monoclinic Cd8Se7Te (Pm), neutral V_Se (site 2 of 5), 32-atom cell, from the pure elements by GGA-PBEsol -> E_f 2.80 eV
rhombohedral Ge4Si7C (R3), neutral V_Si (site 3 of 5), 24-atom cell, from the pure elements by HSE (remark: doubtful: it includes the strain energy of another functional's geometry) -> E_f 2.62 eV
monoclinic CdZn2O3 (Pm), neutral V_O (site 1 of 6), 24-atom cell, from the pure elements by HSE (remark: doubtful: it includes the strain energy of another functional's geometry) -> E_f 2.69 eV
monoclinic Y3Pt4Ge4 (C2/m), neutral V_Ge (3-fold site), 33-atom cell, from the pure elements by vdW-DF2 (remark: doubtful: it includes the strain energy of another functional's geometry) -> E_f 0.90 eV
monoclinic Mg2Au4Sn (C2/m), neutral Mg_Sn, 42-atom cell, from the pure elements by r²SCAN -> E_f -1.32 eV
La2Rh2Au (Cmmm), neutral Au vacancy, 25-atom cell, from the pure elements by r²SCAN -> E_f 1.89 eV
Fe4RhPt (F-43m), neutral O interstitial, 24-atom cell, from the pure elements by r2SCAN+rVV10 (remark: doubtful: it includes the strain energy of another functional's geometry) -> E_f 0.41 eV
rhombohedral ScIr2Ga4 (R-3m), neutral V_Ga (11-fold site), 49-atom cell, from the pure elements by BEEF-vdW (remark: doubtful: it includes the strain energy of another functional's geometry) -> E_f 1.24 eV
tetragonal Ti2Ta2Co (I4/mmm), neutral V_Ta, 25-atom cell, from the pure elements by PET-OMat-S (machine-learned potential) (remark: doubtful: it relaxed to a cell whose proportions differ from the given one's by over 8%) -> E_f 1.94 eV
triclinic LiFeO3 (P1), neutral V_Fe (site 2 of 2), 30-atom cell, from the pure elements by r²SCAN (remark: not the ground state; doubtful: the run may have ended in a false, metastable or unconverged electronic or spin state) -> E_f 10.35 eV
MnSn4Te5 (I4), neutral Te vacancy (next to 1 Mn and 5 Sn), 30-atom cell, from the pure elements by LDA (remark: not the ground state; doubtful: it includes the strain energy of another functional's geometry) -> E_f 1.75 eV
trigonal RbGeO6I (P312), neutral He_i, 27-atom cell, from the pure elements by PBEsol+D3(BJ) (remark: doubtful: it includes the strain energy of another functional's geometry) -> E_f 0.08 eV
tetragonal MgIn2Po4 (I-4), neutral Po_Mg, 35-atom cell, from the pure elements by PET-MAD-S 1.6 (machine-learned potential) -> E_f 2.41 eV
cubic Cr4AlTe8 (F-43m), neutral V_Te (3-fold site), 26-atom cell, from the pure elements by SCAN+rVV10 (remark: doubtful: it includes the strain energy of another functional's geometry) -> E_f 1.71 eV
monoclinic Sn3GeSi10 (Cm), neutral Ge_Si (site 2 of 10), 42-atom cell, from the pure elements by GGA-PBEsol -> E_f -0.05 eV
Pd5SnTe2, neutral Pd-on-Sn antisite in a sheet, 32-atom cell, from the pure elements by r²SCAN (remark: doubtful) -> E_f 2.12 eV